{"compound": "Be3GeP2Te2", "space_group": "P-4m2", "method": "HSE06 hybrid DFT", "calculated band gap [eV]": 1.47}